Calculated properties

Crystal & Symmetry & System & Theory & Result \\
\hline
alpha-Sn & Fd-3m, cubic & - & TPSS & DOS near EF (about ±0.2 eV) 0.071 states/eV per atom \\
BaCu & Cmcm, orthorhombic & lattice fixed to that of BaZn & r²SCAN+SOC & DOS near EF (about ±0.2 eV) 0.960 states/eV per atom; average vF 3.453 10⁵ m/s \\